zirconium boride (ZrB₂) (#191), Ir dissolved, rich limits set by the pure elements or spontaneous vacancies, ignoring other compounds
functional: r2SCAN meta-GGA
remark: this method missed its lab check; may not be converged with the cell's size; this route is in doubt
equilibrium E_a for Zr-vacancy-assisted diffusion from the ground-state site, Zr-rich: 12.01 eV
equilibrium activation energy for diffusion by the Zr vacancy mechanism, relative to its most stable site (B-rich limit): 6.11 eV